Calculations on LiS4ScZn2 (No. 156) with HSE06 hybrid DFT yield a calculated bandgap energy of 1.89 eV.
Calculations on AgAlMg2Se4 (No. 121) with HSE06 hybrid DFT yield a calculated bandgap energy of 2.91 eV.